TiNbAl3Pt3 (Pmm2) | PBEsol | bulk modulus K: 176 GPa
ordered Ba0.5Sr0.5PbO2 (Cmmm, orthorhombic) | r²SCAN | bulk modulus K: 92 GPa
Ta3V3SiGe2 (P-62m, hexagonal) | r²SCAN | bulk modulus K: 198 GPa
HgZn5Se2Te4 (P3, trigonal) | MACE-MPA-0+D3(BJ) (machine-learned potential) | bulk modulus K: 51 GPa
MgPb2S3 (Immm) | PBEsol | bulk modulus K: 63 GPa
TaNbMo2 (P4/mmm) | PET-MAD-S 1.6 (machine-learned potential) | bulk modulus K: 166 GPa
Ba2Sr2Ga12Al3In (I4mm) | PET-OMat-S (machine-learned potential) | bulk modulus K: 46 GPa
SrCa2Ga2 (P4/mbm, tetragonal) | PBEsol | bulk modulus K: 30 GPa
Sr2ZnO3 (Immm, orthorhombic) | MACE-MPA-0 (machine-learned potential) | bulk modulus K: 95 GPa
ordered PbSe0.125S0.125Te0.75 (P-1, triclinic) | MACE-MPA-0 (machine-learned potential) | bulk modulus K: 40 GPa
CoNi2Cu (R-3m, rhombohedral) | PET-OMat-S (machine-learned potential) | bulk modulus K: 181 GPa
LaNiRuGe2 (I-4m2, tetragonal) | SevenNet-l3i5 (machine-learned potential) | bulk modulus K: 105 GPa
ordered In0.25Ga0.75As0.25P0.25Sb0.5 (I212121, orthorhombic) | PET-OMat-S (machine-learned potential) | bulk modulus K: 50 GPa
Fe13Ir3 (P4/mmm, tetragonal) | PBEsol | bulk modulus K: 212 GPa
MnCo3 (P-6m2, hexagonal) | PET-OMat-S (machine-learned potential) | bulk modulus K: 69 GPa
CsKPdH4 (I-4m2, tetragonal) | PBEsol | bulk modulus K: 14 GPa
La2ZnPtO6 (R-3, rhombohedral) | PBEsol | bulk modulus K: 169 GPa
Pd7Ag6 (R-3m, rhombohedral) | EAM (force field) | bulk modulus K: 138 GPa
La3Co2Ge4 (C2/m, monoclinic) | PBEsol | bulk modulus K: 91 GPa
Fe2CoPd3 (P4/mmm, tetragonal) | EAM (force field) | bulk modulus K: 180 GPa
W2S5O (C2/m, monoclinic) | r²SCAN | bulk modulus K: 28 GPa
NiSn2 (Fm-3m) | HSE06 (remark: doubtful: the k-mesh, or the interpolation on it, may be too coarse) | bulk modulus K: 91 GPa
Ti2V2AlN3 (P63/mmc, hexagonal) | HSE06 | bulk modulus K: 242 GPa
Sc5ZrRu6 (Immm) | PET-OMAD-S (machine-learned potential) | bulk modulus K: 146 GPa